the gas-phase dissociative electron attachment e⁻ + GeH2(NMe2) → GeH2⁻ + NMe2 by B2GP-PLYP-D3(BJ)//ωB97X-D3(BJ) (remark: not checked against measurements) → thermochemical threshold energy at 0 K 1.16 eV
gas-phase dissociative ionization e⁻ + Se(vinyl)Cl → SeCl⁺ + C2H3 + 2 e⁻ by PBE0-D3(BJ)//ωB97X-D3(BJ) (remark: not checked against measurements) → thermochemical threshold energy at 0 K 12.30 eV
gas-phase dissociative ionization e⁻ + Al(MeCp)Me → Al(MeCp) + CH3⁺ + 2 e⁻ by CCSD(T)//ωB97X-D3(BJ) (remark: not checked against measurements) → thermochemical threshold energy at 0 K 10.81 eV
the gas-phase ion-pair formation e⁻ + Mo(MeCp)(CO)2 → Mo(MeCp)(CO)⁻ + CO⁺ + e⁻ by B2GP-PLYP-D3(BJ)//ωB97X-D3(BJ) (remark: not checked against measurements; a ground state's spin is unsure; spin-contaminated; an electronic state is unsure) → thermochemical threshold energy at 0 K 15.59 eV
the gas-phase dissociative ionization e⁻ + SiFClBr2 → SiFClBr⁺ + Br + 2 e⁻ by PBE0-D3(BJ)//ωB97X-D3(BJ) (remark: not checked against measurements) → thermochemical threshold energy at 0 K 12.02 eV
dissociative electron attachment to gas-phase CHBr yielding CH⁻ + Br by r²SCAN-D4//ωB97X-D3(BJ) (remark: not checked against measurements; a ground state's spin is unsure) → thermochemical threshold energy at 0 K 2.14 eV
gas-phase negative ion formation via e⁻ + ZnCl(OAc) → Zn(OAc) + Cl⁻ by PBE0-D3(BJ)//ωB97X-D3(BJ) (remark: not checked against measurements) → thermochemical threshold energy at 0 K 0.86 eV
gas-phase ion-pair formation e⁻ + MoMeCl → MoCl⁺ + CH3⁻ + e⁻ by ωB97M-V//ωB97X-D3(BJ) (remark: not checked against measurements) → thermochemical threshold energy at 0 K 10.26 eV
gas-phase dissociative electron attachment e⁻ + LaCl2(NEtMe) → LaCl(NEtMe)⁻ + Cl by PBE0-D3(BJ)//ωB97X-D3(BJ) (remark: not checked against measurements) → thermochemical threshold energy at 0 K 4.56 eV
gas-phase dissociative ionization e⁻ + (SiMe2O)3 → C6H17O3Si3 (SMILES [CH2][Si]1(C)O[Si](C)(C)O[Si](C)(C)O1) + H⁺ + 2 e⁻, parent molecule: hexamethylcyclotrisiloxane by B2GP-PLYP-D3(BJ)//ωB97X-D3(BJ) (remark: not checked against measurements) → thermochemical threshold energy at 0 K 17.83 eV
dissociative electron capture by gaseous CF3CH=CF2 to yield CF3CCF2 and H⁻, parent molecule: 1,1,3,3,3-pentafluoropropene by B2GP-PLYP-D3(BJ)//ωB97X-D3(BJ) (remark: not checked against measurements) → thermochemical threshold energy at 0 K 4.51 eV
gas-phase dissociative electron attachment e⁻ + W(NtBu)(NMe2)2 → W(NMe2)2 + NtBu⁻ by PBE0-D3(BJ)//ωB97X-D3(BJ) (remark: not checked against measurements; a ground state's spin is unsure) → thermochemical threshold energy at 0 K 5.52 eV
electron-impact ion-pair formation from gas-phase TaCl4(OH) giving TaCl3(OH)⁺ and Cl⁻ by ωB97M-V//ωB97X-D3(BJ) (remark: not checked against measurements) → thermochemical threshold energy at 0 K 6.94 eV
electron-impact ion-pair formation from gas-phase LaHCl2 giving LaHCl⁺ and Cl⁻ by r²SCAN-D4//ωB97X-D3(BJ) (remark: not checked against measurements) → thermochemical threshold energy at 0 K 7.53 eV
gas-phase dissociative electron attachment e⁻ + Te(NMe2)2 → Te(NMe2) + NMe2⁻ by CCSD(T)//ωB97X-D3(BJ) (remark: not checked against measurements) → thermochemical threshold energy at 0 K 1.34 eV
electron-impact ion-pair formation from gas-phase GaHCl giving GaCl⁺ and H⁻ by CCSD(T)//ωB97X-D3(BJ) (remark: not checked against measurements) → thermochemical threshold energy at 0 K 10.15 eV
gas-phase dissociative ionization e⁻ + AlMe(NiPr2) → AlMe⁺ + NiPr2 + 2 e⁻ by r²SCAN-D4//ωB97X-D3(BJ) (remark: not checked against measurements) → thermochemical threshold energy at 0 K 9.97 eV
gas-phase EI fragmentation pathway RhCl(OH) + e⁻ → [RhCl]⁺ + OH + 2e⁻ by ωB97M-V//ωB97X-D3(BJ) (remark: not checked against measurements) → thermochemical threshold energy at 0 K 11.93 eV
gas-phase electron-impact dissociative ionization ReO(NH2) + e⁻ → NH2⁺ + ReO + 2e⁻ by B2GP-PLYP-D3(BJ)//ωB97X-D3(BJ) (remark: not checked against measurements; a ground state's spin is unsure; lacks the spin-orbit correction) → thermochemical threshold energy at 0 K 15.36 eV
gas-phase dissociative ionization e⁻ + BF3(NCMe) → BF3⁺ + MeCN + 2 e⁻, NCMe: acetonitrile by B2GP-PLYP-D3(BJ)//ωB97X-D3(BJ) (remark: not checked against measurements) → thermochemical threshold energy at 0 K 15.75 eV
gas-phase ion-pair formation e⁻ + c-C4F6 → C4F5⁺ (SMILES F[C]1C(F)=C(F)C1(F)F) + F⁻ + e⁻, parent molecule: hexafluorocyclobutene by PBE0-D3(BJ)//ωB97X-D3(BJ) (remark: not checked against measurements) → thermochemical threshold energy at 0 K 9.68 eV
dissociative electron ionisation of an isolated AlF2(NH2) molecule into AlF(NH2)⁺, atomic fluorine and 2 outgoing electrons by ωB97M-V//ωB97X-D3(BJ) (remark: not checked against measurements) → thermochemical threshold energy at 0 K 14.28 eV
gas-phase dissociative ionization e⁻ + 1-C6H12 → CH3CH2CHCH2CHCH2⁺ + H + 2 e⁻, parent molecule: 1-hexene by r²SCAN-D4//ωB97X-D3(BJ) → thermochemical threshold energy at 0 K 10.70 eV
dissociative electron ionisation of an isolated BFBr2 molecule into BBr2⁺, atomic fluorine and 2 outgoing electrons by CCSD(T)//ωB97X-D3(BJ) (remark: not checked against measurements) → thermochemical threshold energy at 0 K 14.12 eV
dissociative electron ionisation of an isolated GaOI molecule into GaO⁺, atomic iodine and 2 outgoing electrons by CCSD(T)//ωB97X-D3(BJ) (remark: not checked against measurements) → thermochemical threshold energy at 0 K 12.61 eV
gas-phase dissociative ionization e⁻ + Si(NHSiMe3) → Si + NHSiMe3⁺ (rearranged) + 2 e⁻ by r²SCAN-D4//ωB97X-D3(BJ) (remark: not checked against measurements) → thermochemical threshold energy at 0 K 10.26 eV
dissociative electron ionisation of an isolated TiF2(NH3) molecule into TiF(NH3)⁺, atomic fluorine and 2 outgoing electrons by ωB97M-V//ωB97X-D3(BJ) (remark: not checked against measurements) → thermochemical threshold energy at 0 K 12.34 eV
the gas-phase ion-pair formation e⁻ + Bi(OtBu) → Bi⁻ + OtBu⁺ (rearranged) + e⁻ by PBE0-D3(BJ)//ωB97X-D3(BJ) (remark: not checked against measurements) → thermochemical threshold energy at 0 K 7.03 eV
the gas-phase ion-pair formation e⁻ + AuCl(PF3) → Au(PF3)⁺ + Cl⁻ + e⁻ by ωB97M-V//ωB97X-D3(BJ) (remark: not checked against measurements) → thermochemical threshold energy at 0 K 8.06 eV
gas-phase dissociative ionization e⁻ + TiCpCl3 → TiCpCl2⁺ + Cl + 2 e⁻ by ωB97M-V//ωB97X-D3(BJ) (remark: not checked against measurements) → thermochemical threshold energy at 0 K 11.29 eV
the gas-phase dissociative electron attachment e⁻ + CHF2CHF2 → CHF2CHF⁻ (as loosely held pieces) + F, parent molecule: 1,1,2,2-tetrafluoroethane by B2GP-PLYP-D3(BJ)//ωB97X-D3(BJ) (remark: not checked against measurements) → thermochemical threshold energy at 0 K 3.11 eV
gas-phase negative ion formation via e⁻ + C2HCl3 → CHClCCl + Cl⁻, parent molecule: trichloroethylene by PBE0-D3(BJ)//ωB97X-D3(BJ) (remark: not checked against measurements) → thermochemical threshold energy at 0 K 0.26 eV